First-principles data

r2SCAN+rVV10 run on amorphous HfO₂ with 6.7×10¹⁴ OH/cm², reaction C3H9OSi* + H* → C3H10OSi at a full inhibitor layer of chlorotrimethylsilane (bound by SiMe3Cl + H* → SiC3H9* + HCl; 2.5 per nm²), simulation cell cross-section 1.19 nm² (remark: one patch of a glass that a learned potential made) finished: Bader charge of the reacting Hf atom at the transition state = 2.73 e, Bader charge of the reacting H atom at the transition state = 0.64 e
r2SCAN+rVV10 run on alpha-cristobalite SiO₂ (101) surface, single silanol coverage 4.9 /nm², reaction O-Hf(OMe)3* + H2O + H2O → O-Hf(OH)(OMe)2* + MeOH + H2O (co-reactant's ligand exchange; following O-H* + Hf(OMe)4 → O-Hf(OMe)3* + MeOH; the grafted Hf is bonded to one O and one OH of the surface), periodic surface cell, 1.63 nm² finished: Bader charge of the reacting Hf atom at the transition state = 2.73 e